Simulation summary

Calculations on HfTiTe₄ (P2/m) with optB88-vdW yield a lowest optical phonon at the zone centre (negative if imaginary) of 72.13 cm⁻¹.
Calculations on Ti3Si4C7 (R3m) with r²SCAN yield a lowest optical phonon at the zone centre (negative if imaginary) of 49.99 cm⁻¹, a mean electronic relative permittivity of 11.06 and a long-wavelength refractive index (mean over directions) of 3.326.
With r²SCAN, we obtain for CsPdBr₃ (C2/m) a lowest optical phonon at the zone centre (negative if imaginary) of 23.75 cm⁻¹, a mean electronic relative permittivity of 3.533 and a long-wavelength refractive index (mean over directions) of 1.880.
Calculations on Zn₂HgAsI₃ (Pm) (under biaxial strain of +2.4% in the (010) plane) with r²SCAN yield a lowest optical phonon at the zone centre (negative if imaginary) of 24.01 cm⁻¹.
Calculations on NaGaAs (C2/m) with GGA-PBEsol yield a lowest optical phonon at the zone centre (negative if imaginary) of 77.10 cm⁻¹.
With GGA-PBEsol, we obtain for VCu (P4/mmm) (in the unit cell of VPt) a lowest optical phonon at the zone centre (negative if imaginary) of 175.5 cm⁻¹.
With PET-MAD-S 1.6 (machine-learned potential), we obtain for In₄Al₂As₃Sb₃ (P3m1) (in the unit cell of In₄Ga₂As₃Sb₃) a lowest optical phonon at the zone centre (negative if imaginary) of 26.26 cm⁻¹.
Calculations on Au₃Zn₂ (Immm) (in the unit cell of Au₃Cu₂) with GGA-PBEsol yield a lowest optical phonon at the zone centre (negative if imaginary) of 64.66 cm⁻¹.
Calculations on Ba₂Au₃Ga (Pmm2) with HSE yield a lowest optical phonon at the zone centre (negative if imaginary) of 47.63 cm⁻¹.
Calculations on Nb₃W₅ (Im3̄m) (in the unit cell of V₃W₅) with r²SCAN yield a lowest optical phonon at the zone centre (negative if imaginary) of 167.4 cm⁻¹.
With optB86b-vdW, we obtain for TeSe2 (C2/m) (-1% uniaxial strain along [001]) (remark: doubtful: it relaxed to a cell whose proportions differ from the given one's by over 8%) a lowest optical phonon at the zone centre (negative if imaginary) of -69.02 cm⁻¹.
With HSE, we obtain for TiSiP₂ (Pm) a lowest optical phonon at the zone centre (negative if imaginary) of 90.85 cm⁻¹.
Calculations on Cs2YbCl4 (I4/mmm) (-0.75% biaxial strain in the (001) plane) with r²SCAN yield a lowest optical phonon at the zone centre (negative if imaginary) of 39.60 cm⁻¹.
Calculations on CoAsO₄ (C2/m) (under an applied pressure of 6 GPa) with HSE06+D3(BJ) yield a lowest optical phonon at the zone centre (negative if imaginary) of 254.1 cm⁻¹.
Calculations on KNa2ZnH5 (Immm) (-0.5% biaxial strain in the (001) plane) with GGA-PBEsol yield a lowest optical phonon at the zone centre (negative if imaginary) of 86.96 cm⁻¹, a mean electronic relative permittivity of 4.488 and a long-wavelength refractive index (mean over directions) of 2.118.
Calculations on HgCN₂ (P2₁/c) (under biaxial strain of -3% in the (010) plane) with rVV10 yield a lowest optical phonon at the zone centre (negative if imaginary) of 29.84 cm⁻¹.
Calculations on MgHg₆Se₅Te₂ (R3m) (under biaxial strain of -0.8% in the (0001) plane) with GGA-PBEsol yield a lowest optical phonon at the zone centre (negative if imaginary) of 13.37 cm⁻¹.
With MACE-MPA-0 (machine-learned potential), we obtain for K₂LiAgThO₄ (Cm) a lowest optical phonon at the zone centre (negative if imaginary) of 69.54 cm⁻¹.
Calculations on delta′-Ti2N (I41/amd) with GFN1-xTB (tight binding) yield a lowest optical phonon at the zone centre (negative if imaginary) of 197.7 cm⁻¹.
Calculations on HgZn3S3Se (R3m) with r²SCAN yield a lowest optical phonon at the zone centre (negative if imaginary) of 27.08 cm⁻¹.
Calculations on CuPSe (Pmn2₁) with r²SCAN yield a lowest optical phonon at the zone centre (negative if imaginary) of 93.33 cm⁻¹.
Calculations on HgPb₃S₃Se (Pmmm) with PET-OMAD-S (machine-learned potential) yield a lowest optical phonon at the zone centre (negative if imaginary) of 10.99 cm⁻¹.
Calculations on VCo₂Zn (P4/mmm) with HSE yield a lowest optical phonon at the zone centre (negative if imaginary) of 172.9 cm⁻¹.
Calculations on NbMoIr₂Al₄ (P4̄m2) with GGA-PBEsol yield a lowest optical phonon at the zone centre (negative if imaginary) of 83.26 cm⁻¹.